Simulation summary

PET-OMat-S (machine-learned potential) predicts that hafnium ruthenium nickel silicide (Hf₂RuNiSi₂) [R3̄m, rhombohedral] has a heat of formation of -0.4 eV atom⁻¹.

r2SCAN predicts that a two-dimensional (2D) nanosheet of Cu₂SeTe has a heat of formation of -0.1 eV atom⁻¹.

PET-MAD-S 1.6 (machine-learned potential) gives Mg₂HgSTe₂ [P3m1, trigonal] a heat of formation of -0.9 eV atom⁻¹.

PBE predicts that Ge₂CO₆ [C222, orthorhombic] has a heat of formation of -1.1 eV atom⁻¹.

PBEsol predicts that Ga₆P₃As₂Sb [P3m1, trigonal] has a heat of formation of -0.3 eV atom⁻¹.

Experiment gives SiC (cubic, beta, F-43m) a formation enthalpy of -65.3 kJ/mol (298.15 K). PET-MAD-S 1.6 (machine-learned potential) predicts that SiC [P6̄m2, hexagonal] (remark: doubtful: it includes the strain energy of another functional's geometry) has a heat of formation of 1.1 eV atom⁻¹.

r²SCAN+rVV10 predicts that WNb₃STe₇ [Pm, monoclinic] has a heat of formation of -0.4 eV atom⁻¹.

RPBE gives In3AlP4 [I212121] a heat of formation of -0.3 eV atom⁻¹.

r²SCAN+rVV10 gives Ag₆GeMoS₈ [Pm, monoclinic] (remark: doubtful: it includes the strain energy of another functional's geometry) a heat of formation of -0.4 eV atom⁻¹.

PBEsol gives HfGeSiN₄ [Cm, monoclinic] (remark: doubtful) a heat of formation of -0.8 eV atom⁻¹.

PBEsol gives strontium vanadium phosphide (SrVP₂) [I4/mmm, tetragonal] a heat of formation of -0.8 eV atom⁻¹.

SevenNet-0 (machine-learned potential) gives indium aluminum nitride (InAlN₂) [Cm, monoclinic] a heat of formation of -0.6 eV atom⁻¹.